diamond cubic silicon, Au_i defect, charge state +1, free-carrier scattering neglected, defect concentration 1 × 10²⁰ cm⁻³
functional: HSE06 (partly with r2SCAN force constants) + T-matrix and Boltzmann transport
remark: the same calculation in r2SCAN missed its lab check on dopants that give free carriers; from a small supercell, whose images affect the defect strongly; rough, as an atom is too loosely held to be harmonic
lattice thermal conductivity at 200 K: 60.3 W/(m K)
lattice thermal conductivity at 400 K: 42.1 W/(m K)
lattice thermal conductivity at 600 K: 32.9 W/(m K)

B3 aluminum phosphide, Na_Al defect, charge state -2, free-carrier scattering neglected, defect concentration 1 × 10²⁰ cm⁻³
functional: HSE06 (partly with r2SCAN force constants) + T-matrix and Boltzmann transport
remark: the same calculation in r2SCAN missed its lab check on dopants that give free carriers; the defect's scattering is probably a little low
lattice thermal conductivity at 200 K: 64.1 W/(m K)
lattice thermal conductivity at 400 K: 36.4 W/(m K)
lattice thermal conductivity at 600 K: 26.3 W/(m K)

diamond (carbon), carbon monovacancy (V_C), charge state +2, free-carrier scattering neglected, defect concentration 1 × 10²⁰ cm⁻³
functional: HSE06 (partly with r2SCAN force constants) + T-matrix and Boltzmann transport
remark: the same calculation in r2SCAN missed its lab check on dopants that give free carriers; from a small supercell, whose images affect the defect strongly; a lower structure may have been missed; this charge state may not be the stable one
lattice thermal conductivity at 200 K: 1410 W/(m K)
lattice thermal conductivity at 400 K: 531 W/(m K)
lattice thermal conductivity at 600 K: 425 W/(m K)

bromellite (beryllium oxide), H_i defect, defects of charge -1 at 1×10²⁰ cm⁻³, no scattering by free electrons or holes, mean over crystal directions
functional: PBEsol (partly with r2SCAN force constants) + T-matrix and Boltzmann transport
remark: the same calculation in r2SCAN missed its lab check on dopants that give free carriers; the defect's scattering is probably a little low
lattice thermal conductivity at 200 K: 350 W/(m K)
lattice thermal conductivity at 400 K: 157 W/(m K)
lattice thermal conductivity at 600 K: 106 W/(m K)

beta-Ga2O3 in C2/m, averaged over directions
functional: r2SCAN + Boltzmann transport (3- and 4-phonon and isotope scattering)
remark: not checked against measurements
lattice thermal conductivity at 200 K: 32.0 W/(m K)
lattice thermal conductivity at 300 K: 18.7 W/(m K)
lattice thermal conductivity at 400 K: 13.4 W/(m K)
lattice thermal conductivity at 600 K: 8.57 W/(m K)
measured: thermal conductivity = 0.2 W/(cm K), or 20 W/(m K) (β)

zinc-blende Ge0.5Si0.5 in #216, Bi_Ge defect, ordered structure, +1 charge state, defect concentration 1×10²⁰ cm⁻³, electron-phonon scattering neglected
functional: HSE06 (partly with r2SCAN force constants) + T-matrix and Boltzmann transport
remark: the same calculation in r2SCAN missed its lab check on dopants that give free carriers; the real, disordered material conducts heat much less well
lattice thermal conductivity at 200 K: 60.2 W/(m K)
lattice thermal conductivity at 400 K: 37.1 W/(m K)
lattice thermal conductivity at 600 K: 28.4 W/(m K)

zinc-blende aluminum arsenide in #216, O_i defect, charge state -2, free-carrier scattering neglected, defect concentration 1 × 10²⁰ cm⁻³
functional: PBEsol (partly with r2SCAN force constants) + T-matrix and Boltzmann transport
remark: the same calculation in r2SCAN missed its lab check on dopants that give free carriers; the defect's scattering is probably a little low
lattice thermal conductivity at 200 K: 39.6 W/(m K)
lattice thermal conductivity at 400 K: 23.2 W/(m K)
lattice thermal conductivity at 600 K: 16.7 W/(m K)

cassiterite (tin dioxide), C_Sn defect, uncharged, C shifted off its lattice site, akin to an interstitial next to a vacancy, 1E20 defects per cm³, mean over directions
functional: PBEsol (partly with r2SCAN force constants) + T-matrix and Boltzmann transport
remark: the same calculation in r2SCAN missed its lab check
lattice thermal conductivity at 200 K: 27.0 W/(m K)
lattice thermal conductivity at 400 K: 16.2 W/(m K)
lattice thermal conductivity at 600 K: 11.7 W/(m K)

α-alumina, Cd_Al defect, defects of charge -1 at 1×10²⁰ cm⁻³, no scattering by free electrons or holes, mean over crystal directions
functional: PBEsol (partly with r2SCAN force constants) + T-matrix and Boltzmann transport
remark: the same calculation in r2SCAN missed its lab check on dopants that give free carriers; the defect's scattering is probably a little low; may not be converged in the phonon mesh
lattice thermal conductivity at 200 K: 41.4 W/(m K)
lattice thermal conductivity at 400 K: 19.6 W/(m K)
lattice thermal conductivity at 600 K: 13.5 W/(m K)

ZB gallium arsenide, Sb_Ga defect, q = +1, 1 unpaired spin, defect density 1e20 cm⁻³, without phonon-carrier scattering
functional: HSE06 (partly with r2SCAN force constants) + T-matrix and Boltzmann transport
remark: the same calculation in r2SCAN missed its lab check on dopants that give free carriers; the defect's scattering is probably a little low; leaves out scattering by the defect's spin or reorientation; from a small supercell, whose images affect the defect strongly
lattice thermal conductivity at 200 K: 28.1 W/(m K)
lattice thermal conductivity at 400 K: 16.9 W/(m K)
lattice thermal conductivity at 600 K: 12.1 W/(m K)

zinc-blende indium phosphide in #216, Ga_In defect, neutral charge state, defect density 1×10²⁰ cm⁻³
functional: HSE06 (partly with r2SCAN force constants) + T-matrix and Boltzmann transport
remark: the same calculation in r2SCAN missed its lab check
lattice thermal conductivity at 200 K: 65.5 W/(m K)
lattice thermal conductivity at 400 K: 33.7 W/(m K)
lattice thermal conductivity at 600 K: 21.8 W/(m K)

wurtzite zinc oxide, Zr_Zn defect, defects of charge +2 at 1×10²⁰ cm⁻³, no scattering by free electrons or holes, mean over crystal directions
functional: HSE06 (partly with r2SCAN force constants) + T-matrix and Boltzmann transport
remark: the same calculation in r2SCAN missed its lab check on dopants that give free carriers; the defect's scattering is probably a little low; the change in the bonds probably reaches beyond the atoms calculated
lattice thermal conductivity at 200 K: 49.2 W/(m K)
lattice thermal conductivity at 400 K: 25.5 W/(m K)
lattice thermal conductivity at 600 K: 16.9 W/(m K)

BN in F-43m, interstitial H, neutral, 1 unpaired electron, 1e20 defects/cm³
functional: HSE06 (partly with r2SCAN force constants) + T-matrix and Boltzmann transport
remark: the same calculation in r2SCAN missed its lab check; leaves out scattering by the defect's spin or reorientation; from a small supercell, whose images affect the defect strongly
lattice thermal conductivity at 200 K: 1160 W/(m K)
lattice thermal conductivity at 400 K: 438 W/(m K)
lattice thermal conductivity at 600 K: 335 W/(m K)

4H-silicon carbide in #186, Sn_C defect, 4H, C(h) site, neutral defects at 1×10²⁰ cm⁻³, directionally averaged
functional: r2SCAN + T-matrix and Boltzmann transport
remark: this method missed its lab check
lattice thermal conductivity at 200 K: 214 W/(m K)
lattice thermal conductivity at 400 K: 113 W/(m K)
lattice thermal conductivity at 600 K: 80.9 W/(m K)

cubic boron arsenide in #216, N_As defect, charge state -1, 1 unpaired electron, off-center N, free-carrier scattering neglected, defect concentration 1×10²⁰ cm⁻³
functional: r2SCAN + T-matrix and Boltzmann transport
remark: this method missed its lab check on dopants that give free carriers; leaves out scattering by the defect's spin or reorientation
lattice thermal conductivity at 200 K: 193 W/(m K)
lattice thermal conductivity at 400 K: 119 W/(m K)
lattice thermal conductivity at 600 K: 95.4 W/(m K)

AlSb in F-43m, B on Al's site, neutral, 1e20 defects/cm³
functional: PBEsol (partly with r2SCAN force constants) + T-matrix and Boltzmann transport
remark: the same calculation in r2SCAN missed its lab check
lattice thermal conductivity at 200 K: 40.9 W/(m K)
lattice thermal conductivity at 400 K: 20.8 W/(m K)
lattice thermal conductivity at 600 K: 13.7 W/(m K)